DFT results

Crystal & System & Functional & Remark & Result \\
\hline
solid Ga2(C8H15N2)2(Et)4 (C8H15N2 has SMILES CCC(C)N=C1CCC[N-]1) & molecular crystal, space group P21/c, 2 formula units per primitive cell, hypothetical packing copied from the Al analogue & rev-vdW-DF2 & - & density 1.342 g/cm³; lattice constant along the unique axis 19.351 Å; lowest optical phonon wavenumber at Γ 28 cm-1 \\
tetragonal BaTiO$_3$ with W replacing Ti at the 180° domain wall on (100) & with a and b clamped to SrTiO3, charge +2, defect at (0.5, 0.5, 0.5) of the non-polar parent's cell, one defect per 65 Å² of wall, wall moving held flat & r2SCAN+rVV10 & not checked against measurements & barrier for the same area of wall without the defect 0.296 eV \\
Si dangling bond (backed by two Ge and one Si) with added S near the interface of HfO2/SiO2 on Si0.75Ge0.25(001) strained to Si & 0.6 Å into the Si0.75Ge0.25 from interface 4, the lower (001) face of Si0.75Ge0.25 against SiO2 & TASK & one site in one model; a metastable level in HSE06; a lower structure may be missing; the passivant also bonds to other atoms; the same calculation in HSE06 missed its lab check & transition level above valence band of Si0.75Ge0.25 (+1/0) 0.01 eV \\
amorphous InGaZnO4 of low density (5.53 g/cm³) & O atom (bonded to 2 Ga and 1 Zn; 2.91 Å from the defect) at an O vacancy (charge 0; the missing O was bonded to 1 In, 1 Ga and 1 Zn; nearest metals Ga at 1.5 Å, Zn at 1.7 Å, In at 2.1 Å, Ga at 2.8 Å and Ga at 3.3 Å) & HSE06 on r2SCAN geometries & such values missed their lab check; a learned potential made the glass & quadrupole coupling C_Q of ¹⁷O 5.96 MHz \\